DFT-HSE06 run on B1 K1 O2 (#167), Ge_B center, 1 of 12 replaced finished: theoretical max. energy gap near EF = 2.470 eV, theoretical energy gap between occupied and unoccupied states = 2.338 eV, net magnetic moment of the simulation cell (spin only) = 1 μ_B, largest local spin magnetic moment μ_spin = 0.181 μ_B
DFT-HSE06 run on (110) full-Heusler Sr2AuBi surface, film 11.1 angstroms in thickness finished: ionization potential = 3.28 eV
HSEsol run on (100) ordered Ga0.2Al0.8As0.2Sb0.8 surface (#44), film 6.4 angstroms in thickness finished: theoretical minimum direct energy gap = 0.811 eV
B3LYP run on Nb3 Sb2 Te5 (#217), Sn_Sb center, 1 of 8 replaced finished: theoretical max. energy gap near EF = 0.963 eV, theoretical energy gap between occupied and unoccupied states = 0.000 eV, net magnetic moment of the simulation cell (spin only) = 1 μ_B, largest local spin magnetic moment μ_spin = 0.188 μ_B
DFT (LDA) run on S7 Se3 Sn3 Zr2 (#1), Sb_Zr center (next to 6 S), 1 of 4 replaced finished: theoretical energy gap between occupied and unoccupied states = 0.000 eV
N12 run on Al6C3N2 (R-3m), V substituting for Al (next to 1 N), 1 in 24 (remark: doubtful: the cell isn't fully relaxed) finished: net magnetic moment of the simulation cell (spin only) = 1.3 μ_B, largest local spin magnetic moment μ_spin = 1.320 μ_B
DFT (LDA) run on Au1 Br4 Tl1 (#12), atomically thin sheet, 4-layer finished: ionization potential = 6.81 eV
DD-r²SCANH run on Cu1 S7 Si1 Y3 (#173), Te_S center (site 1 of 3), 1 of 28 replaced finished: theoretical max. energy gap near EF = 2.998 eV, theoretical energy gap between occupied and unoccupied states = 2.998 eV